Computed values

Task: estimate the BEEF-vdW on rev-vdW-DF2 geometries result for an ordered monolayer of the amine C6H7N (R-NH2 → RNH2*, R = phenyl) on adsorbate-free Co(0001) surface (1-molecule cell, 3.17 molecules/nm²) (remark: not checked against measurements; uncertain by about 0.2 μB).
Answer: FM slab spin moment difference, coated minus uncoated -0.2 μB per molecule

Q: What does HSE06 on r2SCAN+rVV10 geometries give for C-doped monoclinic Hf₀.₅Zr₀.₅O₂ (P21/c) with 12.5% of cation sites substituted (cell and ions relaxed to zero stress, single Hf₁₄Zr₁₄C₄O₆₄ SQS cell) (remark: not checked against measurements)?
A: The HOMO offset relative to the polar orthorhombic Pca2_1 phase, with levels aligned at the anions is 0.72 eV and the conduction band minimum relative to that of the polar Pca21 phase (aligned at the anions) is 0.11 eV.

Task: estimate the PBEsol ΔSCF on r2SCAN+rVV10 geometries result for a surface W atom (bonded to 10 W, and to C of the adsorbate; level with the adsorbate-free surface's top heavy atom) beside intact adsorbed acetic acid on bare W(110) slab (θ = 0.88 nm⁻²) (remark: its lab check passed, but had no case like this; at best metastable, as a reacted form is lower).
Answer: W 4f7/2 binding energy (referenced to the Fermi level, calibrated to one measured line) 31.13 eV and W 4f7/2 binding energy shift relative to the substrate peak -0.26 eV

Q: What does DD-RSH-CAM give for In substituting for Sn in rutile SnO₂ (remark: a lower state may be missing; a further charge may be stable; this method missed its lab check)?
A: The lower end of the stable charge-state range is -1 e.

Q: What does PBEsol on r2SCAN geometries give for Ru impurity in VN (P6̄m2, no. 187) (chemical-potential range limited by precipitation of the pure elements or by vacancies forming spontaneously, without other compounds as competing phases) (remark: the same calculation in r2SCAN missed its lab check; this route is in doubt)?
A: The activation energy for N-vacancy-mediated diffusion at equilibrium under V-rich conditions, referenced to the most stable site is 7.06 eV and the equilibrium activation energy Q for diffusion via N vacancies in the N-rich limit, measured from its lowest-energy site is 15.33 eV.

Task: estimate the LAK ΔSCF on r2SCAN geometries result for an O atom (neighbours Zn at 1.95 Å (which has 4 O), Zn at 2.07 Å (4 O), Zn at 2.08 Å (4 O), In at 2.11 Å (5 O); 2.44 Å from the defect) at an O vacancy (charge 0; the missing O was bonded to 3 In and 1 Zn; nearest metals In at 2.0 Å, In at 2.0 Å, In at 2.7 Å, Zn at 2.7 Å and Zn at 2.9 Å) in amorphous In-Zn oxide (In:Zn = 1:3) (remark: not checked against measurements; a learned potential made the glass; it may ionize in a larger cell).
Answer: O 1s binding energy relative to the average for oxygen in the defect-free film 0.49 eV

Task: estimate the GGA-PBEsol result for tetragonal (P42/nmc) Hf0.5Zr0.5O2 with Sr on 6.25% of the cation sites and compensating vacancies on 3.12% of the O sites (clamped to the polar phase's (001) plane at -2% biaxial strain, in its own lowest orientation, one quasi-random Hf15Zr15Sr2O62 cell) (remark: not checked against measurements; the tetragonal cell is distorted, and is tetragonal only on average).
Answer: pseudocubic lattice parameter, shortest axis 4.939 angstrom, pseudocubic lattice parameter bpc, with apc ≤ bpc ≤ cpc 5.160 angstrom and maximum pseudocubic lattice parameter 5.207 angstrom

Task: estimate the r2SCAN+rVV10 result for one H2O molecule in amorphous Al₂O₃ network (lowest-energy site in one cell, centered 2.1 Å from the nearest atom of the pristine glass, shortest contact H–O 1.37 Å) (remark: not checked against measurements; a learned potential made the glass; for the intact gas, which may also react with the glass).
Answer: solution energy (relative to the free gas, negative if bound) -0.73 eV and zero-point energy correction to the solution energy 0.12 eV

Task: estimate the r2SCAN on HSE06 geometries result for a N vacancy in β-Si₃N₄ (P6₃/m, no. 176) (charge 0, spin 1/2, on the N site with 3 Si at a mean 1.73 Å, about Cs symmetry, nucleus: N with 3 Si at 1.73 to 1.74 Å, 1.74 Å from the atom with the most spin, mean of 2 alike) (remark: in a test radical the isotropic part was over 25% off the all-electron value).
Answer: ¹⁴N isotropic hyperfine coupling constant 19.3 MHz and ¹⁴N anisotropic hyperfine constant b (A∥ = a + 2b) 2.27 MHz

Task: estimate the optB88-vdW//rev-vdW-DF2 result for cyclic C(CHCH₃)CCCHCH adsorbed on Si-terminated NiSi₂(111) (remark: the same calculation in rev-vdW-DF2 missed its lab check).
Answer: formation energy relative to CH₄(g) and H₂(g) 7.54 eV

Task: estimate the r2SCAN ΔSCF result for an O atom (neighbours Ga at 1.85 Å (which has 4 O), Ga at 1.88 Å (4 O), Ga at 1.89 Å (4 O)) in amorphous InGaZnO₄ generated with a cooling rate of 3 K/ps (defect-free quenched configuration #5) (remark: not checked against measurements; a learned potential made the glass).
Answer: O 1s binding energy relative to the average for oxygen in the defect-free film 0.58 eV

Q: What does r2SCAN+rVV10//rev-vdW-DF2 give for the reaction Al(CH₃)₃Cl* + Rh(PF₃)₂* → Rh(CH₃)(PF₃)₂* + Al(CH₃)₂Cl* on the Al/Rh-terminated RhAl(110) surface (remark: this method puts whole depositions too far uphill; a pose with a barely broken bond is lower)?
A: The reaction energy for separately adsorbed reactants and products is -0.09 eV.

Task: estimate the HSE06 at r2SCAN's lattice result for a defect pair of B substituting for Si and F at an interstitial site in low quartz (SiO₂) (charge -1, C1 symmetry, local vibrational mode: the 2nd highest of 4) (remark: its lab check passed, but had no case like this).
Answer: ν_harm 1376 cm-1

Q: What does r²SCAN give for interstitial C at the coincidence interface of Al-terminated θ-CuAl2(001) with Ti(0001) (1 solute per 1.08 nm², 3:15 surface unit cell match, twist angle 15°, Ti strain 0.1% and -3.6%) (remark: not checked against measurements; an idealized interface, with no sites tried inside the Ti; the partner has distorted; the host has moments that may be an artifact; the interface was relaxed in a higher electronic state)?
A: The segregation energy of the most favorable segregation site, with respect to an interstitial site in bulk CuAl₂ (negative for binding) is -2.43 eV.

Q: What does GGA-PBEsol give for the polar Pca2₁ phase of HfO₂ with 3.12 cat.% Ca and compensating vacancies on 1.56% of O sites (lattice-matched to the polar phase's (111) plane under -1% biaxial strain, own minimum-energy orientation, cation disorder from a single Hf₃₁CaO₆₃ SQS) (remark: not checked against measurements)?
A: The ΔE relative to the polar Pca2_1 film is 0.0 meV per formula unit.

Q: What does r2SCAN with HSE06 band edges give for Bi substituting for Si in 3C-SiC (F4̄3m, no. 216) (remark: a further charge may be stable; this method missed its lab check)?
A: The upper limit of the stable charge-state range is 1 e and the lower end of the stable charge-state range is 0.00 e.

Task: estimate the PBEsol on r2SCAN+rVV10 geometries result for a shorted capacitor of polar (Pca21) Hf0.5Zr0.5O2 (111) between Ru(0001) electrodes (6 cation planes thick, ordered alloy, hcp Ru strained to fit the film, abrupt single-domain model, polarization counted from cubic fluorite, polarized from bottom to top, with one O vacancy just above cation plane 5 from the bottom (by its place in the cubic fluorite), on a site that is fourfold in the bulk, one per 45 Å², neutral cell) (remark: not checked against measurements).
Answer: VFE (uncorrected, relative to O₂ at 0 K) 5.63 eV

Q: What does detailed balance with unit sticking on r2SCAN+rVV10//rev-vdW-DF2 give for CH3CHCH2 adsorbed on Rh(211) (remark: the same calculation in rev-vdW-DF2 missed its lab check on binding energies; the slab's lower magnetic state isn't used)?
A: The log10(kd/s⁻¹) for desorption at 200 °C is -3.3, the log10(kd/s⁻¹) for desorption at 300 °C is 0.3 and the log10(kd/s⁻¹) for desorption at 400 °C is 2.7.

Task: estimate the ωB97X-D3(BJ) result for the reactant complex of the gas-phase reaction HfCp2Cl2 + B(OH)(OSiH3)2 → Hf(OB(OSiH3)2)Cp2Cl + HCl (singlet; second reactant: a molecular model of boron's hydroxyl; surface modeled: silica).
Answer: separation of the hydrogen and chlorine atoms between which the reaction forms a bond 2.30 angstrom and MBO of the H–Cl bond that forms in the reaction 0.08

Q: What does r²SCAN give for Hf₃Cu₄Si₄ (Immm, no. 71) (r2SCAN-relaxed structure, a < b < c)?
A: The ρ₀λ product along a (constant mean free path approximation) is 22.1 ×10⁻¹⁶ Ω m², the resistivity–mean free path product for transport along b, constant-λ approximation is 13.2 ×10⁻¹⁶ Ω m², the ρ₀λ product along c (constant mean free path approximation) is 19.8 ×10⁻¹⁶ Ω m² and the constant-mean-free-path ρλ (harmonic mean over the three principal axes) is 17.5 ×10⁻¹⁶ Ω m².

Q: What does RPBE//r2SCAN+rVV10 give for Si(111):H with one H on every top-layer Si atom, plus 6.9 adsorbed H per nm² (A = 1.15 nm² per surface cell) (remark: a rebuilt layer, which a real surface needn't reach; r2SCAN+rVV10 missed its lab check on level shifts)?
A: The modification-induced vacuum level shift, measured against the potential deep inside the slab is 0.10 eV.

Task: estimate the RPBE + dilute-defect thermodynamics with r2SCAN vibrations result for a Lu-on-Si antisite in LuSi (Cmcm, no. 63) (remark: not checked against measurements).
Answer: lg cd at thermal equilibrium, 400 °C, stoichiometric material, cd per lattice site -30.6, lg cd at thermal equilibrium, 400 °C, +0.2 at.% Lu off stoichiometry, cd per lattice site -9.0 and lg cd at thermal equilibrium, 400 °C, +0.2 at.% Si off stoichiometry, cd per lattice site -44.4

Task: estimate the PBE0-D3(BJ) result for gaseous GaMe2F.
Answer: molecular dipole 2.90 D, E(HOMO) -8.04 eV, calculated E_LUMO − E_HOMO 7.39 eV, zero-point energy (ZPE) 192.8 kJ/mol, standard molar entropy at 298 K 348 J/(mol K) and strongest infrared absorption peak, harmonic wavenumber 641 cm-1

Q: What does rev-vdW-DF2//r2SCAN+rVV10 give for the reaction Ti* + 4 CH3OH(g) → Ti vacancy holding 4 H + Ti(OCH3)4(g) at a top Ti atom (originally bonded to 5 O) on bare anatase TiO2(101) (1.55 nm² cell) (remark: r2SCAN+rVV10 missed its lab check on which materials etch)?
A: The ΔE_rxn per atom removed (overall reaction) is -0.69 eV.